{"compound": "PdF3", "space_group": "R-3c", "method": "DFT-PBEsol", "electronic DOS in a window of about ±0.2 eV centered on the Fermi energy [states/eV per atom]": 0.705}
{"compound": "L12 Pd3Sn", "system": "biaxial ε∥ = +3%, (110) plane", "method": "DFT-r2SCAN", "calculated band gap [eV]": 0.00}
{"compound": "AsCaCs", "space_group": "P4/nmm", "method": "evGW0@r2SCAN", "calculated lowest direct bandgap [eV]": 2.806}
{"compound": "Li2Ca2BrCl5", "space_group": "P1", "method": "DFT-HSE06", "remark": "doubtful", "hole conductivity effective mass (directional harmonic mean) [m_0]": 1.970}